Calculations on a vacant O site in thortveitite-type scandium pyrogermanate with r²SCAN, against HSE06's band edges yield an O vacancy donor level below the CBM of 3.46 eV, an ionization energy of the deepest defect level, measured from the nearer band edge of 2.88 eV and a defect acceptor level above the valence band edge of 5.09 eV.

Calculations on a vacant O site in Li2TaNbO6 (R3) with r²SCAN, against HSE06's band edges yield an O vacancy donor level below the CBM of 0.71 eV and an ionization energy of the deepest defect level, measured from the nearer band edge of 0.93 eV.

With r²SCAN, against HSE06's band edges, we obtain for O vacancy in YBiO3 (R3c) an O vacancy donor level below the CBM of 1.77 eV, an ionization energy of the deepest defect level, measured from the nearer band edge of 1.77 eV and a defect acceptor level above the valence band edge of 3.04 eV.

Calculations on a vacant O site in BaSi4O9 (P321) with r²SCAN, against HSE06's band edges yield an O vacancy donor level below the CBM of 2.96 eV and an ionization energy of the deepest defect level, measured from the nearer band edge of 2.96 eV.

With r²SCAN, against HSE06's band edges, we obtain for a vacant O site in Ba2Ta6O15(TeO3)2 (C2/m) an O vacancy donor level below the CBM of 0.83 eV and an ionization energy of the deepest defect level, measured from the nearer band edge of 0.83 eV.

With r²SCAN, against HSE06's band edges, we obtain for a vacant O site in fergusonite lutetium tantalate (C2/c) an O vacancy donor level below the CBM of 1.88 eV, an ionization energy of the deepest defect level, measured from the nearer band edge of 2.22 eV and a defect acceptor level above the valence band edge of 5.07 eV.

Calculations on a vacant O site in La3SnO6 (R-3) with r²SCAN, against HSE06's band edges yield an O vacancy donor level below the CBM of 1.61 eV, an ionization energy of the deepest defect level, measured from the nearer band edge of 1.64 eV and a defect acceptor level above the valence band edge of 2.01 eV.

Calculations on a vacant O site in scheelite-type lanthanum arsenate with r²SCAN, against HSE06's band edges yield an O vacancy donor level below the CBM of 3.78 eV and an ionization energy of the deepest defect level, measured from the nearer band edge of 2.49 eV.